DFT results

Compound  Method  Remark  Surface migration energy by the hopping mechanism, easiest direction [eV]
lone Mg adatom on the H-terminated 4H-SiC(0001) surface, one H per top-layer Si  HSE06//r2SCAN+rVV10  the same calculation in r2SCAN+rVV10 missed its lab check on barriers; a barrier under about 0.01 eV isn't resolved  0.004